Computed values

rVV10 gives InSnCrF₆ (P3) a bulk modulus of 23 GPa.

r²SCAN+D3(BJ) predicts that β-acetonitrile (MeCN) (under 4 GPa) has a mean electron effective mass of 0.93 electron masses.